When the (100) ScIrTe surface (#216) is calculated with r²SCAN, the surface energy is 1.30 J m-2.
When Ru5Al3 (#229) is calculated with r²SCAN, the calculated VBM–CBM gap is 0.00 eV.